| formula | space group | functional | remark | H2O dissociation barrier starting from the gas-phase molecule at the DFT level used [eV] |
|---|---|---|---|---|
| cubic ordered Hg0.25Zn0.75S (110) surface | P-43m, No. 215 | r2SCAN+rVV10 | on (110), with the saddle 0.31 eV below the gas | 0.00 |